Q: What does r2SCAN+D3(BJ) give for BiGaSe₂Te (R3m)?
A: The density is 6.853 g/cm³, the mean distance to the nearest neighbour is 2.784 Å, the lattice constant a is 4.033 Å, the lattice constant c is 29.12 Å and the mean distance from the Bi site to its 6 nearest neighbours is 2.941 Å.